## near-interfacial H_i defect in an a-Hf0.5Zr0.5O2/a-SiO2 stack, site in a-SiO2 at 1.3 Å from interface no. 1, bound to 1 O in the +1 state and to 1 Si in the -1 state
TASK results
remark: one site in one model; a metastable level in HSE06; the H stays a proton, with its electrons on the stack's own atoms; its depth differs with its charge; the same calculation in HSE06 missed its lab check
transition level above valence band of amorphous Hf0.5Zr0.5O2 (0/-1): 1.50 eV